Simulation summary

Al₂O₃ film on a cation-terminated (001) In₀.₅Ga₀.₅As substrate, O atom (bonded to 3 Al at 1.77 to 1.80 Å; 5.1 Å into the amorphous Al2O3 from the interface) in a stack
functional: HSE06
remark: one small model of the interface; the alloy is an ordered stand-in
ground-state IAO charge of O: -0.90 e

GaP, Hf_Ga
functional: HSE06
Hf–P nearest-neighbour bond length for charge +1: 2.47 angstrom
Hf displacement from the ideal lattice site, charge state +1: 0.12 angstrom
Hf–P nearest-neighbour bond length for charge -1: 2.45 angstrom
Hf displacement from the ideal lattice site, charge state -1: 0.05 angstrom

low-density a-InGaZnO₄ (ρ = 5.24 g/cm³), O atom (bonded to 1 In, 1 Ga and 1 Zn; to 1 In and 2 Ga without the defect; 3.10 Å from the defect) at an O vacancy holding two H (charge +2; as one H on metal and a hydroxyl; the missing O was bonded to 2 Ga and 1 Zn; nearest metals Ga at 1.7 Å, Ga at 1.9 Å, In at 4.0 Å, Ga at 4.0 Å and Zn at 4.2 Å)
functional: r²SCAN
remark: such values missed their lab check; a learned potential made the glass
C_Q(¹⁷O): -3.87 MHz
quadrupolar asymmetry: 0.77

an isolated pair of neutral Mn and Au atoms, lowest electronic state found, relative to the separate atoms
functional: scalar-relativistic Hartree-Fock
remark: not checked against measurements
interaction energy ΔE_int at 1.3 Å: 48.94 eV
interaction energy ΔE_int at 1.4 Å: 33.45 eV
interaction energy ΔE_int at 1.5 Å: 22.12 eV
interaction energy ΔE_int at 1.6 Å: 14.38 eV
interaction energy ΔE_int at 1.8 Å: 5.649 eV
interaction energy ΔE_int at 2 Å: 1.659 eV